DFT results

Q: What does DFT (PBEsol) give for cubic VAu7 [No. 225]?
A: The bulk modulus is 169 GPa.

Q: What does HSE06 hybrid DFT give for tetragonal ordered Mg0.2Hg0.8Te [No. 119]?
A: The theoretical energy gap is 0.45 eV.

Task: estimate the LC-ωPBE result for rhombohedral Ca2TlIO6 [No. 146].
Answer: softest optical mode frequency at q = 0 (negative if unstable) 66.52 1/cm

Q: What does HSE06 hybrid DFT give for rhombohedral Al7As5Sb2 [No. 160] (pressure: 3 GPa)?
A: The cell parameter a is 4.062 angstrom, the c is 69.75 angstrom, the D_calc is 4.034 g cm⁻³, the mean nearest-neighbour (NN) spacing is 2.463 angstrom, the minimum first-shell coordination distance d_min of Al is 2.430 angstrom and the maximum distance from Al to its first-shell neighbors is 2.620 angstrom.

Q: What does DFT-LDA give for rhombohedral ordered NaGaS0.5Se1.5 [No. 160]?
A: The electronic DOS in a window of about ±0.2 eV centered on the Fermi energy is 0.803 states/eV per atom.

Q: What does HSE06 hybrid DFT give for monoclinic Sr2Li2HfSe5 [No. 12] ((001) biaxial strain, ε = -0.5%)?
A: The mean atomic volume is 24.4 Å^3/atom.

Q: What does r2SCAN meta-GGA give for tetragonal ordered ZnS0.25Se0.5Te0.25 [No. 115]?
A: The formation enthalpy is -0.78 eV atom⁻¹.

Task: estimate the HSE06 hybrid DFT result for rhombohedral CaCd2Zn2S5 [No. 160].
Answer: theoretical minimum direct energy gap 2.425 eV

Task: estimate the PET-MAD-S 1.6 (machine-learned potential) result for In3Ga2AsSb4 [Imm2].
Answer: ΘD (elastic) 220.7 K

Task: estimate the r2SCAN meta-GGA result for rhombohedral ordered In0.5Ga2.5BSb4 [No. 160] (uniaxially strained by -1% along [11-20]).
Answer: theoretical energy gap 0.00 eV

Q: What does revM11 give for rhombohedral K3ScCl6 [No. 148]?
A: The theoretical energy gap is 10.92 eV.

Q: What does r2SCAN+D3(BJ) give for triclinic AsPO2F6 [No. 2] (pressure: 8 GPa)?
A: The cell parameter a is 5.013 angstrom, the b is 6.385 angstrom, the c is 6.660 angstrom, the D_calc is 4.044 g cm⁻³, the mean nearest-neighbour (NN) spacing is 1.602 angstrom and the minimum first-shell coordination distance d_min of F is 1.500 angstrom.